Computed values

| Compound | Case | Method | Remark | Result |
|---|---|---|---|---|
| CH$_{3}$CH(CH$_{2}$)CH$_{3}$ adsorbed on Al-terminated θ-CuAl$_{2}$(001) | surface cell area 1.46 nm² | rev-vdW-DF2 | the surface itself rearranges | adsorbate Bader charge, averaged over the adlayer, at 5.5 adsorbates/nm² -0.69 e |
| an adlayer of NH on Si-terminated CoSi2(111) | 1.12 nm² cell | rev-vdW-DF2 | the surface itself rearranges | adsorbate Bader charge, averaged over the adlayer, at 11.7 adsorbates/nm² -1.35 e; φ (coverage 15.2 nm⁻²) 4.07 eV; adsorbate Bader charge, averaged over the adlayer, at 15.2 adsorbates/nm² -1.39 e |